We ran PET-OMat-S (machine-learned potential) on neutral interstitial rubidium (Rb_i) in monoclinic AlHf2ORbS5 (Cm) (relative to the pure elements, supercell of 30 atoms) and found that its ΔE_f is -2.07 eV.
We ran r2SCAN meta-GGA on titanium-site bismuth (Bi_Ti) in monoclinic S4SnTi (P2/m) (1/4 substitution) (remark: doubtful: it includes the strain energy of another functional's geometry) and found that its substitution energy E_sub is 4.06 eV.
We ran DFT (PBEsol) on rhombohedral Al2Ga2InSb5 (R3m) and found that its calculated energy gap is 0.00 eV.
We ran DFT (PBEsol) on cubic B4N3P (P-43m) and found that its m_h* (harmonic average over directions) is 0.417 m0.
We ran PW91 on the (111) facet of AuCu3-type In3Sc (5.1 Å thick film) and found that its mean density of states in a window of roughly ±0.2 eV centred on E_F is 0.967 states/eV per atom.
We ran MACE-MPA-0+D3(BJ) (machine-learned potential) on rhombohedral InO3Sc (R32) and found that its volume per atom is 12.4 Å^3/atom.
When the (10-10) facet of rhombohedral CaMgS2 (R-3m) (5.6 Å thick film) is calculated with MACE-MPA-0 (machine-learned potential), the surface energy is 0.81 J m-2.
When orthorhombic Hf4N5Zr (Immm) is calculated with MACE-MPA-0 (machine-learned potential), the Voigt–Reuss–Hill shear modulus is 127.1 GPa, the E_VRH is 330.1 GPa, the Hill-averaged Poisson ratio is 0.299, the isotropic aggregate V_P is 5.987 km/s, the shear sound speed (polycrystalline) is 3.208 km/s and the Debye temperature Θ_D from the average sound velocity is 469.0 K.
When a free-standing 2D crystal of B2CSe is calculated with DFT (PBEsol) (remark: doubtful), the IP is 3.47 eV.
When hexagonal SSeTi (P63mc) is calculated with DFT-LDA, the calculated energy gap is 0.00 eV.
When the (11-20) facet of trigonal Al3CuNi (P3m1) (6.1 Å thick film) is calculated with DFT (PBE) (remark: doubtful: it includes the strain energy of another functional's geometry), the surface energy is 1.36 J m-2.
We ran r2SCAN meta-GGA on Hg2AsI (R3m) and found that its mean density of states in a window of roughly ±0.2 eV centred on E_F is 0.063 states/eV per atom.
We ran HSE06@PBE on the (11-20) facet of trigonal AlInP2 (P3m1) (18.0 Å thick film) and found that its conduction band minimum below the vacuum level is 3.67 eV.
When cubic CIr4 (Pm-3m) is calculated with DFT (PBE), the heat of formation is 0.65 eV per atom.
We ran DFT (PBE) on a neutral nitrogen interstitial defect (N_i) in trigonal Al3CuPt (P3m1) (30 atoms per supercell) and found that its mean density of states in a window of roughly ±0.4 eV centred on E_F is 0.203 states/eV per atom.
When orthorhombic NbSi2Ti (Cmmm) is calculated with DFT (PBEsol), the volume per atom is 14.9 Å^3/atom.